Computed values

* tetragonal AuCuCs2Cl6 in I4/mmm, Se_Cl (next to 1 Au), site fraction 1/18: r2SCAN meta-GGA lattice parameter along the a axis 7.268 Å, lattice constant c 10.85 Å, mean shortest interatomic distance from the doping site 2.476 Å, volume change per atom 1.106 %
* Mo4Zr, (100)-oriented film, ≈7-Å-thick layer, film plane {210} in the underlying cubic frame, outermost Mo exchanged for W: HSE12s+SOC E_vac − EF 4.53 eV
* triclinic ordered Sn0.5GeSi0.5C in P1: r2SCAN meta-GGA average nearest-neighbor distance for tin atoms 2.257 Å
* tetragonal TiCeGe in I4/mmm: r2SCAN meta-GGA net spin moment 1.01 μB per atom
* tetragonal LaLi4Sb3O8 in I4mm: r2SCAN meta-GGA ΔEf -1.94 eV per atom
* tetragonal Au2CaSi2 in I4/mmm, (100) facet, thickness t = 10.8 Å: r2SCAN meta-GGA E_vac − EF 4.30 eV
* monoclinic Eu2SiS4 in P2_1/m: r2SCAN meta-GGA max. atomic spin moment ms 6.925 μ_B
* triclinic ZnRb2P2Se6 in P-1, V_Rb× (7-fold site), 44-atom supercell: GGA-PBEsol theoretical largest gap near EF 1.747 eV, theoretical energy gap between occupied and unoccupied states 0.000 eV
* SrAuP in P213, (001) surface, 6.5 Å film: r2SCAN meta-GGA surface energy per unit area 0.77 J/m2
* orthorhombic WVGeSi3 in Amm2: rev-vdW-DF2 N(E) within ~0.4 eV of EF 0.330 states/eV per atom
* monoclinic HgNaSe in C2/m, (010) facet, thickness t = 10.7 Å: DFT-LDA (remark: doubtful: it includes the strain energy of another functional's geometry) surface energy per unit area 0.29 J/m2
* tetragonal Al2AsBi in I-42d: r2SCAN meta-GGA ΔEf -0.29 eV per atom
* trigonal Al2InNAs2 in P3m1, (11-20) facet, thickness t = 3.9 Å: TASK VBM depth below vacuum 5.48 eV
* hexagonal NiMg5 in P-62m, Pt_Ni, site fraction 1/6: HSE06 hybrid DFT N(E) within ~0.4 eV of EF 0.326 states/eV per atom
* orthorhombic Al9Ru2Y3 in Immm, Al_Y× (17-fold site), 28-atom supercell: BLYP (remark: doubtful: the average over energy may be far from the value at the Fermi level itself, and can even change the other way) N(E) within ~0.4 eV of EF 0.405 states/eV per atom
* tetragonal CuPt4Nb5 in P4/mmm: HSE06 hybrid DFT theoretical bandgap 0.00 eV
* ZnW2Ti3, (110)-oriented film, approximately 9 Å thick: BEEF-vdW N(E) within ~0.2 eV of EF 1.317 states/eV per atom
* tetragonal Rh3TiHf2 in P4/mmm, (110) facet, thickness t = 8.7 Å: r2SCAN meta-GGA theoretical bandgap 0.00 eV
* orthorhombic AlTi2O5 in Cmcm, (001) facet, thickness t = 4.8 Å: GGA-PBEsol surface energy per unit area 1.55 J/m2
* orthorhombic Li2CsH6N3 in Cmcm, Cd_Li, 12.5% Cd doping: r2SCAN meta-GGA lattice parameter along the a axis 8.843 Å, unit-cell parameter b 11.49 Å, lattice constant c 5.509 Å, doped-site bond distance d_avg, averaged over the 6 nearest neighbours 2.435 Å, volume change per atom 8.117 %
* trigonal HfY2N3 in P-3m1: r2SCAN meta-GGA N(E) within ~0.4 eV of EF 0.181 states/eV per atom
* orthorhombic MoTa2Ti in Immm, (010) facet, thickness t = 9.2 Å: r2SCAN meta-GGA E_vac − EF 4.74 eV
* tetragonal Al5Co2Ta in I4/mmm, (100) facet, thickness t = 3.9 Å: r2SCAN meta-GGA surface energy per unit area 2.21 J/m2
* orthorhombic PdIrGe2 in Pmn2_1, (100) facet, thickness t = 10.9 Å: r2SCAN meta-GGA E_vac − EF 4.69 eV